{"compound": "hexagonal Co3Si", "space_group": "P6_3/mmc", "system": "lithium on the silicon site, 16.7% Li", "method": "PBEsol+DMFT", "largest lasting moment of a d shell in the paramagnet [μB]": 0.471, "largest instantaneous moment of a d shell [μB]": 1.493}
{"compound": "triclinic CrZnSF5", "space_group": "P1", "system": "neutral interstitial oxygen atom, 32-atom cell", "method": "PBEsol+DMFT", "largest lasting moment of a d shell in the paramagnet [μB]": 2.933, "largest instantaneous moment of a d shell [μB]": 3.016}
{"compound": "1T-NbSe2", "method": "PBEsol+DMFT", "largest lasting moment of a d shell in the paramagnet [μB]": 0.168, "largest instantaneous moment of a d shell [μB]": 1.707, "mass enhancement of the quasiparticles": 1.125}
{"compound": "trigonal TaNb2Fe8Al", "space_group": "P3m1", "system": "neutral niobium monovacancy (next to 3 Al, 12 Fe and 1 Ta), 36-atom cell", "method": "PBEsol+DMFT", "largest lasting moment of a d shell in the paramagnet [μB]": 1.048, "largest instantaneous moment of a d shell [μB]": 2.076}
{"compound": "tetragonal Ir5Co4", "space_group": "I4/mmm", "system": "neutral interstitial carbon atom, 27-atom cell", "method": "PBEsol+DMFT", "remark": "not the ground state", "largest lasting moment of a d shell in the paramagnet [μB]": 0.573, "largest instantaneous moment of a d shell [μB]": 1.591}
{"compound": "tetragonal AgZn2MnS4", "space_group": "I-42m", "method": "PBEsol+DMFT", "largest lasting moment of a d shell in the paramagnet [μB]": 4.181, "largest instantaneous moment of a d shell [μB]": 4.279}
{"compound": "trigonal Co5Ni2Ge4", "space_group": "P3m1", "method": "PBEsol+DMFT", "largest lasting moment of a d shell in the paramagnet [μB]": 0.836, "largest instantaneous moment of a d shell [μB]": 1.597}
{"compound": "orthorhombic Ba2CuF6", "space_group": "Cmce", "method": "PBEsol+DMFT", "largest lasting moment of a d shell in the paramagnet [μB]": 0.946, "largest instantaneous moment of a d shell [μB]": 0.976}
{"compound": "WMo3", "space_group": "Fm-3m", "method": "PBEsol+DMFT", "largest lasting moment of a d shell in the paramagnet [μB]": 0.074, "largest instantaneous moment of a d shell [μB]": 1.744}
{"compound": "monoclinic VP4", "space_group": "C2/m", "system": "(0 0 1) surface, 9.8 Å film", "method": "PBEsol+DMFT", "largest lasting moment of a d shell in the paramagnet [μB]": 0.277, "largest instantaneous moment of a d shell [μB]": 1.876, "mass enhancement of the quasiparticles": 1.203}
{"compound": "hexagonal Ti2Cu3Al", "space_group": "P6_3/mmc", "method": "PBEsol+DMFT", "largest lasting moment of a d shell in the paramagnet [μB]": 0.713, "largest instantaneous moment of a d shell [μB]": 1.762, "mass enhancement of the quasiparticles": 1.530}
{"compound": "tetragonal V2CoNiSi2", "space_group": "P-4m2", "system": "neutral cobalt-on-vanadium antisite, 24-atom cell", "method": "PBEsol+DMFT", "largest lasting moment of a d shell in the paramagnet [μB]": 1.516, "largest instantaneous moment of a d shell [μB]": 1.865}
{"compound": "rhombohedral AgCoTe2", "space_group": "R-3m", "method": "PBEsol+DMFT", "largest lasting moment of a d shell in the paramagnet [μB]": 0.144, "largest instantaneous moment of a d shell [μB]": 1.310, "mass enhancement of the quasiparticles": 1.200}
{"compound": "Pd4Ag3", "space_group": "I4/mmm", "method": "PBEsol+DMFT", "largest lasting moment of a d shell in the paramagnet [μB]": 0.053, "largest instantaneous moment of a d shell [μB]": 0.636, "mass enhancement of the quasiparticles": 1.099}
{"compound": "trigonal RbNiInCl6", "space_group": "P312", "system": "(11-20) surface, 9.5 Å film", "method": "PBEsol+DMFT", "largest lasting moment of a d shell in the paramagnet [μB]": 1.893, "largest instantaneous moment of a d shell [μB]": 1.923}
{"compound": "tetragonal Sc12FeAl3", "space_group": "P4/mmm", "system": "zirconium on the scandium site (site 2 of 5), 1 in 24", "method": "PBEsol+DMFT", "largest lasting moment of a d shell in the paramagnet [μB]": 1.376, "largest instantaneous moment of a d shell [μB]": 2.231}